Calculations on an O atom (bonded to 4 Zn at 1.93 to 2.12 Å) in amorphous InGaZnO4 (defect-free, quenched sample 8) with DFT-r2SCAN (remark: such values missed their lab check; a learned potential made the glass) yield a ¹⁷O C_Q of 3.42 MHz and a η (EFG) of 0.23.